1. AgLaSSrTe₂ (Cmcm, #63), Bi at the Te position, 1-in-12 replacement: vdW-DF (remark: doubtful) net spin moment of the cell 0.293 μB, largest spin moment on one atom 0.126 μB
2. O₃SiSr (Pm-3m, #221), Mo at the Si position, 1-in-8 replacement: PBEsol net spin moment of the cell 2 μB
3. Sb₂SnTe₄ (R-3m, #166), Mo at the Sb position, 1-in-8 replacement: PBEsol+SOC net spin moment of the cell 2.976 μB, largest spin moment on one atom 2.054 μB, largest orbital moment on one atom, in size 0.003 μB
4. FOSc (P4₁2₁2, #92), P at the O position, 1-in-16 replacement: r2SCAN net spin moment of the cell 1 μB, largest spin moment on one atom 0.482 μB